Computed values

Within PBE+D3(BJ), ordered Zn₀.₅Cd₀.₅O (#123) (remark: doubtful: it includes the strain energy of another functional's geometry) is found to have an excess enthalpy over a mechanical mixture of Fm-3m CdO and Fm-3m ZnO of 104.8 meV per atom.